DFT results

formula, space group, case, functional, result
Ga3AlAs3Sb, Cm, -, hybrid DFT (HSE06), calculated band gap Eg 1.18 eV
KBaFe4As4, C2/m, -, MACE-MPA-0 (machine-learned potential), bulk modulus B 94 GPa
Hf2TiVO8, P2, -2.4% uniaxial strain along [010], MACE-MPA-0 (machine-learned potential), cell volume per atom 12.9 Å³ per atom
Zn2SnGeO6, R3, -4.5% biaxial strain in the (0001) plane, DFT (PBE), lattice strain Δd/d0 of the (0001) planes 4.059 %
h-WO3, P6/mmm, +4.5% shear strain between [11-20] and [1-100], DFT (PBE), mean nearest-neighbour distance 1.914 Å; shortest O–neighbor distance in the first coordination shell 1.892 Å; largest O–ligand distance in the first coordination shell 1.952 Å
NaBiO2, P63/mmc, -, HSE06@PBE, calculated band gap Eg 1.16 eV
MnBiTe3, C2/m, +3% shear strain between [001] and [010], DFT-LDA, net spin moment 0.00 Bohr magnetons per atom
Cd2HfO4, Pbam, -, DFT (r2SCAN), Hill-averaged shear modulus GH 50.41 GPa; Young's modulus E in the Hill approximation 135.1 GPa
Mn2GaAl2Ge, P4mm, -, MACE-MPA-0 (machine-learned potential), formation energy from the elements -0.20 eV atom⁻¹
NiNb2S5, Cmcm, -1.5% biaxial strain in the (010) plane, PBE+D3(BJ), DOS near EF (about ±0.4 eV) 0.292 states/eV per atom; strain-induced change in total energy 4.380 meV atom⁻¹; mean biaxial stress (tension positive) -2.372 GPa
HfZrO4, Cmmm, +1.5% biaxial strain in the (001) plane, SevenNet-l3i5 (machine-learned potential), strain-induced change in total energy 5.797 meV atom⁻¹; mean biaxial stress (tension positive) 4.669 GPa
InGa2Al3P6, Pm, -, HSE06@PBE, calculated Eg (direct) 2.240 eV
Sr2HfRuO6, I4/m, "+2% biaxial strain in the (001) plane, other dimensions held", DFT (PBEsol), net spin moment 0.20 Bohr magnetons per atom
Gd12Co6Pb, Im-3, -, PBE+U, cell volume per atom 25.1 Å³ per atom
InAl5N6, Cm, -, DFT (PBE), mean N-site bond distance (CN = 4) 1.955 Å
CoNi3Ge2Si2, Pm, +2.25% biaxial strain in the (001) plane, DFT (PBEsol), largest Ni–ligand distance in the first coordination shell 2.936 Å; lattice strain Δd/d0 of the (001) planes -2.224 %